[HSE] IrTe6I3 (R-3c): Eg (HSE06) = 1.34 eV
[HSE] Bi2NiFeO6 (R3): Eg (HSE06) = 1.49 eV
[HSE] Ag4VO4 (I-4): Eg (HSE06) = 0.00 eV
[HSE] CaAl2Si2 (P-3m1): Eg (HSE06) = 0.00 eV [experimental value: band gap 0 eV (CaAl2Si2 type, a metal, no gap)]